TaAlBa4O8 (space group No. 14) by r2SCAN => V/N 16.5 Å3/atom